{"compound": "the aqueous half-reaction [Ni(NH3)4(H2O)2]³⁺ + e⁻ ⇌ [Ni(NH3)4(H2O)2]²⁺", "method": "PBE0-D3(BJ)/SMD//B3LYP-D4 with 12 explicit outer waters", "remark": "the method's mean absolute error on like measurements is 0.19 V", "standard reduction potential vs SHE [V]": 1.67}